Simulation summary

InGaAs2 (Cm), Cm order with 39% unlike pairs
functional: PET-OMat-S+D3(BJ) (machine-learned potential)
heat of formation: -0.2 eV/atom

Y8Fe5C12 (C2/m)
functional: PBE
heat of formation: -0.2 eV/atom

orthorhombic KBiSn₂O₆ (Pmm2)
functional: MACE-MPA-0 (machine-learned potential)
heat of formation: -1.7 eV/atom

trigonal W₃Se₄Te₂ (P3m1)
functional: PET-OMAD-S (machine-learned potential)
remark: doubtful: it includes the strain energy of another functional's geometry
heat of formation: -0.1 eV/atom

orthorhombic Pb₂LaTaO₆ (Pmm2)
functional: PBEsol
remark: doubtful: it includes the strain energy of another functional's geometry
heat of formation: -2.3 eV/atom

PbAs2Ta2O9 (I4/mmm)
functional: PBE
heat of formation: -1.9 eV/atom

tetragonal PdS
functional: PBE
heat of formation: -0.4 eV/atom
experiment: formation enthalpy = -75 kJ/mol

tetragonal PbSnF₄
functional: rev-vdW-DF2
remark: doubtful: it includes the strain energy of another functional's geometry
heat of formation: -2.4 eV/atom

Ca2SnPbO6 (P4/mmm)
functional: PBEsol
heat of formation: -1.9 eV/atom

monoclinic ordered PtS₀.₅Se₁.₅ (P2/m)
functional: LAK
remark: doubtful: it includes the strain energy of another functional's geometry
heat of formation: -0.4 eV/atom

orthorhombic B₂NAs (Amm2)
functional: r²SCAN+D3(BJ)
remark: doubtful: it includes the strain energy of another functional's geometry
heat of formation: 0.0 eV/atom

tetragonal MnPt₄Ni₃ (P4mm)
functional: PBE
heat of formation: -0.1 eV/atom